Calculated properties

compound	symmetry	case	method	remark	result
AuRh$_{7}$	Fm$\bar{3}$m, No. 225	uniaxial [110] strain of +2.4%, laterally clamped	HSE06	-	density of states N(E) averaged over approximately E$_{F}$ ± 0.2 eV 1.081 states/eV per atom; strain energy 9.728 meV/atom; uniaxial tensile stress (negative in compression) 8.893 GPa
Hf2CN	Pmm2	-	r²SCAN	-	density of states N(E) averaged over approximately E$_{F}$ ± 0.4 eV 0.188 states/eV per atom
FeNbGe$_{2}$	Pmmn, No. 59	collinear uudd ordering	WC	-	maximum atom-resolved spin moment 2.232 μB; total energy with respect to the ferromagnetically initialised state 147.7 meV per Fe atom
InBiS2	C2/m	at 6 GPa	r²SCAN-L	-	density of states N(E) averaged over approximately E$_{F}$ ± 0.2 eV 0.125 states/eV per atom
Ti$_{3}$SbO$_{2}$	P$\bar{3}$m1, No. 164	P = 9 GPa	LDA+U	-	V/N 11.9 Å3/atom
ZnAs$_{2}$Te	R3m, No. 160	-	LDA	-	m$_{h}$* (harmonic average over directions) 0.225 m_e
BaIrGeO$_{6}$	P312, No. 149	-	TM	-	density of states N(E) averaged over approximately E$_{F}$ ± 0.2 eV 0.344 states/eV per atom; spin polarization around the Fermi energy 56.60 %; maximum atom-resolved spin moment 1.401 μB
ScPdSn$_{2}$	P4/nmm, No. 129	-	r²SCAN	without LO-TO splitting	highest Γ-point phonon frequency 207 1/cm